DFT results

Hf3Ta2Se8Te2 (#156), pressurized to 2 GPa; r²SCAN+D3(BJ); lattice constant a: 3.637 Å; lattice constant c: 30.83 Å; density: 8.391 g/cm³; mean distance to the nearest neighbour: 2.648 Å; shortest distance from Ta to its first shell of neighbours: 2.614 Å; longest distance from Ta to its first shell of neighbours: 2.615 Å
FeNiO2 (#12); PBEsol; lattice constant a: 5.349 Å; lattice constant b: 2.842 Å; lattice constant c: 4.990 Å; density: 6.703 g/cm³; mean distance to the nearest neighbour: 2.063 Å; β of the conventional cell: 106.9 °
Ta3NbO10 (#38), biaxially strained by +1.6% in the (001) plane; PBEsol; lattice constant a: 7.255 Å; lattice constant b: 7.264 Å; lattice constant c: 9.376 Å; density: 5.348 g/cm³; mean distance to the nearest neighbour: 1.876 Å; shortest distance from Ta to its first shell of neighbours: 1.875 Å
Na2LiClBr2 (#156), biaxially strained by -1% in the (0001) plane; PBE; lattice constant a: 4.016 Å; lattice constant c: 10.10 Å; density: 2.921 g/cm³; mean distance to the nearest neighbour: 2.825 Å; shortest distance from Cl to its first shell of neighbours: 2.726 Å; longest distance from Cl to its first shell of neighbours: 2.840 Å
Ag3In3Bi2 (#6), pressurized to 4.5 GPa; r2SCAN; lattice constant a: 5.644 Å; lattice constant b: 4.570 Å; lattice constant c: 7.183 Å; density: 9.830 g/cm³; mean distance to the nearest neighbour: 2.861 Å; shortest distance from Ag to its first shell of neighbours: 2.790 Å
RuCo3 (#166), biaxially strained by -1% in the (0001) plane; PBEsol; lattice constant a: 2.510 Å; lattice constant c: 24.36 Å; density: 10.42 g/cm³; mean distance to the nearest neighbour: 2.454 Å; shortest distance from Co to its first shell of neighbours: 2.435 Å; longest distance from Co to its first shell of neighbours: 2.554 Å
černýite (CCdTS), biaxially strained by -1.2% in the (001) plane; r2SCAN; lattice constant a: 5.518 Å; lattice constant c: 11.05 Å; density: 4.800 g/cm³; mean distance to the nearest neighbour: 2.349 Å; shortest distance from Sn to its first shell of neighbours: 2.434 Å; longest distance from Sn to its first shell of neighbours: 2.434 Å [measured: unstrained Cu2CdSnS4 (tetragonal, I-42m): a = 5.586 Å, density 4.75 g/cm³]
InGa2AlP4 (Pm), +1% uniaxial strain along [001]; PBE; lattice constant a: 6.506 Å; lattice constant b: 3.947 Å; lattice constant c: 6.939 Å; density: 3.776 g/cm³; mean distance to the nearest neighbour: 2.406 Å; shortest distance from Ga to its first shell of neighbours: 2.359 Å
NaAgFe2O3 (#19); PBE+U; lattice constant a: 6.287 Å; lattice constant b: 6.451 Å; lattice constant c: 9.429 Å
CdZn2S3 (#156); PBEsol; lattice constant a: 3.883 Å; lattice constant c: 19.29 Å; density: 4.474 g/cm³; mean distance to the nearest neighbour: 2.349 Å; shortest distance from S to its first shell of neighbours: 2.308 Å; longest distance from S to its first shell of neighbours: 2.509 Å
Li4TaBiV2O12 (R3), +1.6% biaxial strain in the (0001) plane; PBEsol; lattice constant a: 5.166 Å; lattice constant c: 26.91 Å; density: 5.700 g/cm³; mean distance to the nearest neighbour: 1.876 Å; shortest distance from Ta to its first shell of neighbours: 1.876 Å; longest distance from Ta to its first shell of neighbours: 1.876 Å
Zn4S3Se (#156), biaxially strained by +1.5% in the (11-20) plane; PBEsol; lattice constant a: 3.868 Å; lattice constant c: 12.76 Å; density: 4.448 g/cm³; mean distance to the nearest neighbour: 2.351 Å; shortest distance from S to its first shell of neighbours: 2.337 Å; longest distance from S to its first shell of neighbours: 2.358 Å